First-principles data

LaYAgZn [F-43m] / r²SCAN / 4d-projected electron count per Ag site in the occupied bands: 9.7 / mean energy of the filled silver 4d states measured from the Fermi level: -5.15 eV / 3d-projected electron count per Zn site in the occupied bands: 9.9 / mean energy of the filled zinc 3d states measured from the Fermi level: -7.19 eV
CoNb4Ge [#124] / r²SCAN / 4p-projected electron count per Ge site in the occupied bands: 2.9 / mean energy of the filled germanium 4p states measured from the Fermi level: -3.74 eV
tetragonal scheelite BiVO4 [I41/a] / r²SCAN / 2p-projected electron count per O site in the occupied bands: 4.8 / occupied O 2p band centre relative to the VBM: -2.72 eV
Sc2IrGa6 [Cmmm] / r²SCAN / 3d-projected electron count per Sc site in the occupied bands: 1.9 / mean energy of the filled scandium 3d states measured from the Fermi level: -1.97 eV / 5d-projected electron count per Ir site in the occupied bands: 8.1 / mean energy of the filled iridium 5d states measured from the Fermi level: -3.22 eV / 4s-projected electron count per Ga site in the occupied bands: 1.0 / mean energy of the filled gallium 4s states measured from the Fermi level: -7.22 eV
InRhTi [#189] / r²SCAN / 3d-projected electron count per Ti site in the occupied bands: 2.8 / mean energy of the filled titanium 3d states measured from the Fermi level: -1.71 eV / 4d-projected electron count per Rh site in the occupied bands: 8.3 / mean energy of the filled rhodium 4d states measured from the Fermi level: -2.68 eV / 5s-projected electron count per In site in the occupied bands: 1.1 / mean energy of the filled indium 5s states measured from the Fermi level: -6.40 eV
Ra3Hf2Se7 [I4/mmm] / r2SCAN+rVV10 / 5d-projected electron count per Hf site in the occupied bands: 2.8 / 4p-projected electron count per Se site in the occupied bands: 5.0 / occupied Se 4p band centre relative to the VBM: -2.12 eV
MoW2Te4Se2 [#156] / r2SCAN+rVV10 / 5p-projected electron count per Te site in the occupied bands: 4.1 / occupied Te 5p band centre relative to the VBM: -3.32 eV / 4p-projected electron count per Se site in the occupied bands: 4.2 / occupied Se 4p band centre relative to the VBM: -3.85 eV
Mg2Ag4In [P1] / r²SCAN / 4d-projected electron count per Ag site in the occupied bands: 9.9 / mean energy of the filled silver 4d states measured from the Fermi level: -5.10 eV / 5s-projected electron count per In site in the occupied bands: 1.5 / mean energy of the filled indium 5s states measured from the Fermi level: -5.90 eV / 5p-projected electron count per In site in the occupied bands: 3.1 / mean energy of the filled indium 5p states measured from the Fermi level: -2.84 eV
ZrCu2TeSe2 [#12] / r²SCAN / 3d-projected electron count per Cu site in the occupied bands: 9.7 / occupied Cu 3d band centre relative to the VBM: -2.82 eV / 4d-projected electron count per Zr site in the occupied bands: 2.8 / occupied Zr 4d band centre relative to the VBM: -3.28 eV / 5s-projected electron count per Te site in the occupied bands: 1.8 / occupied Te 5s band centre relative to the VBM: -11.36 eV
PdRhFe [#107] / r²SCAN / 3d-projected electron count per Fe site in the occupied bands: 6.4 / mean energy of the filled iron 3d states measured from the Fermi level: -3.60 eV / 4d-projected electron count per Rh site in the occupied bands: 8.4 / mean energy of the filled rhodium 4d states measured from the Fermi level: -2.45 eV / 4d-projected electron count per Pd site in the occupied bands: 9.3 / mean energy of the filled palladium 4d states measured from the Fermi level: -3.05 eV
GeBi2Po4 [R-3m] / r2SCAN+rVV10 / 4s-projected electron count per Ge site in the occupied bands: 1.9 / occupied Ge 4s band centre relative to the VBM: -7.46 eV / 4p-projected electron count per Ge site in the occupied bands: 2.2 / occupied Ge 4p band centre relative to the VBM: -3.20 eV / 6s-projected electron count per Bi site in the occupied bands: 2.0 / occupied Bi 6s band centre relative to the VBM: -10.97 eV
Mg5RhIr2 [Pbam] / r²SCAN / 4d-projected electron count per Rh site in the occupied bands: 9.0 / mean energy of the filled rhodium 4d states measured from the Fermi level: -2.17 eV / 5d-projected electron count per Ir site in the occupied bands: 8.7 / mean energy of the filled iridium 5d states measured from the Fermi level: -2.30 eV
NpY2Ba3O9 [#71] / r2SCAN+U / 5p-projected electron count per Ba site in the occupied bands: 5.9 / occupied Ba 5p band centre relative to the VBM: -11.61 eV / 4d-projected electron count per Y site in the occupied bands: 1.3 / occupied Y 4d band centre relative to the VBM: -2.45 eV / 6d-projected electron count per Np site in the occupied bands: 1.8 / occupied Np 6d band centre relative to the VBM: -3.64 eV
Ir2BaGe2 [#70] / r²SCAN / 4p-projected electron count per Ge site in the occupied bands: 3.0 / mean energy of the filled germanium 4p states measured from the Fermi level: -4.08 eV
apatite-type V3Ba5O12Cl / r²SCAN / 5p-projected electron count per Ba site in the occupied bands: 5.9 / occupied Ba 5p band centre relative to the VBM: -9.92 eV / 3d-projected electron count per V site in the occupied bands: 3.0 / occupied V 3d band centre relative to the VBM: -2.52 eV / 2p-projected electron count per O site in the occupied bands: 5.0 / occupied O 2p band centre relative to the VBM: -1.48 eV
ZnSr2TeO6 [#12] / r²SCAN / 2p-projected electron count per O site in the occupied bands: 5.2 / occupied O 2p band centre relative to the VBM: -2.01 eV
Al8Rh2Ge [#12] / r²SCAN / 4d-projected electron count per Rh site in the occupied bands: 8.5 / mean energy of the filled rhodium 4d states measured from the Fermi level: -3.46 eV / 3p-projected electron count per Al site in the occupied bands: 2.0 / mean energy of the filled aluminum 3p states measured from the Fermi level: -4.36 eV / 4s-projected electron count per Ge site in the occupied bands: 1.3 / mean energy of the filled germanium 4s states measured from the Fermi level: -8.48 eV
orthorhombic langbeinite-type Tl2Cd2S3O12 / r²SCAN / 6s-projected electron count per Tl site in the occupied bands: 2.0 / occupied Tl 6s band centre relative to the VBM: -1.91 eV / 6p-projected electron count per Tl site in the occupied bands: 0.5 / occupied Tl 6p band centre relative to the VBM: -3.55 eV / 4d-projected electron count per Cd site in the occupied bands: 10 / occupied Cd 4d band centre relative to the VBM: -5.97 eV
ZrScAs [#129] / r²SCAN / 4p-projected electron count per As site in the occupied bands: 4.0 / mean energy of the filled arsenic 4p states measured from the Fermi level: -3.80 eV
Sn4Ga2Mn6Tm [#191] / r²SCAN / 5d-projected electron count per Tm site in the occupied bands: 2.3 / mean energy of the filled thulium 5d states measured from the Fermi level: -2.73 eV / 3d-projected electron count per Mn site in the occupied bands: 5.7 / mean energy of the filled manganese 3d states measured from the Fermi level: -2.82 eV / 4s-projected electron count per Ga site in the occupied bands: 1.3 / mean energy of the filled gallium 4s states measured from the Fermi level: -6.92 eV
Zr2RuIr3Si4 [P-4m2] / r²SCAN / 4d-projected electron count per Zr site in the occupied bands: 2.9 / mean energy of the filled zirconium 4d states measured from the Fermi level: -2.43 eV / 4d-projected electron count per Ru site in the occupied bands: 7.6 / mean energy of the filled ruthenium 4d states measured from the Fermi level: -2.69 eV / 5d-projected electron count per Ir site in the occupied bands: 8.1 / mean energy of the filled iridium 5d states measured from the Fermi level: -3.76 eV
BeEuSm2O5 [#14] / r²SCAN / 2p-projected electron count per O site in the occupied bands: 4.9 / occupied O 2p band centre relative to the VBM: -5.48 eV
TiNbMnFe [P4mm] / r²SCAN / 3d-projected electron count per Fe site in the occupied bands: 6.9 / mean energy of the filled iron 3d states measured from the Fermi level: -1.88 eV
VHSeS [R3m] / r2SCAN+rVV10 / 3p-projected electron count per S site in the occupied bands: 4.4 / occupied S 3p band centre relative to the VBM: -3.05 eV
VCdCsBr6 [#5] / r2SCAN+U+rVV10 / 4p-projected electron count per Br site in the occupied bands: 5.5 / occupied Br 4p band centre relative to the VBM: -1.64 eV
ZrIr2Pd [P4/mmm] / r²SCAN / 4d-projected electron count per Zr site in the occupied bands: 3.0 / mean energy of the filled zirconium 4d states measured from the Fermi level: -3.27 eV / 5d-projected electron count per Ir site in the occupied bands: 7.9 / mean energy of the filled iridium 5d states measured from the Fermi level: -2.92 eV / 4d-projected electron count per Pd site in the occupied bands: 9.1 / mean energy of the filled palladium 4d states measured from the Fermi level: -3.81 eV
OsMnSb2O6 [#14] / r2SCAN+U / 5p-projected electron count per Sb site in the occupied bands: 1.5 / occupied Sb 5p band centre relative to the VBM: -5.33 eV / 2p-projected electron count per O site in the occupied bands: 5.0 / occupied O 2p band centre relative to the VBM: -5.00 eV
CaBi2MnO6 [R3] / r2SCAN+U / 2p-projected electron count per O site in the occupied bands: 5.0 / occupied O 2p band centre relative to the VBM: -2.55 eV
Al2Au3La [#65] / r²SCAN / 5d-projected electron count per La site in the occupied bands: 2.2 / mean energy of the filled lanthanum 5d states measured from the Fermi level: -2.64 eV / 4f-projected electron count per La site in the occupied bands: 0.2 / mean energy of the filled lanthanum 4f states measured from the Fermi level: -2.39 eV / 5d-projected electron count per Au site in the occupied bands: 9.6 / mean energy of the filled gold 5d states measured from the Fermi level: -5.21 eV
HfNi2Ge [#194] / r²SCAN / 3d-projected electron count per Ni site in the occupied bands: 8.8 / mean energy of the filled nickel 3d states measured from the Fermi level: -2.51 eV / 5d-projected electron count per Hf site in the occupied bands: 3.1 / mean energy of the filled hafnium 5d states measured from the Fermi level: -2.99 eV / 4s-projected electron count per Ge site in the occupied bands: 1.4 / mean energy of the filled germanium 4s states measured from the Fermi level: -9.96 eV
SnMg23Y6 [#225] / r²SCAN / 4d-projected electron count per Y site in the occupied bands: 2.6 / mean energy of the filled yttrium 4d states measured from the Fermi level: -1.25 eV / 5s-projected electron count per Sn site in the occupied bands: 1.4 / mean energy of the filled tin 5s states measured from the Fermi level: -7.31 eV / 5p-projected electron count per Sn site in the occupied bands: 3.4 / mean energy of the filled tin 5p states measured from the Fermi level: -1.90 eV
CaLaZnSn [F-43m] / r²SCAN / 5s-projected electron count per Sn site in the occupied bands: 1.5 / mean energy of the filled tin 5s states measured from the Fermi level: -7.48 eV / 5p-projected electron count per Sn site in the occupied bands: 3.4 / mean energy of the filled tin 5p states measured from the Fermi level: -2.02 eV